Calculated properties

Crystal; Space group; System; Method; DFT-LDA bandgap Eg [eV]
Rb9Ni8O17; Imm2; compare: mixture; DFT-LDA; 0.00
Sr(OH)₂·H₂O; Pm; compare: structure; DFT-LDA; 4.73
sodium copper sulfide NaCu₃S₂; P4̄2m; compare: mixture; DFT-LDA; 0.52
BaMnON; P4/nmm; compare: mixture; DFT-LDA; 0.32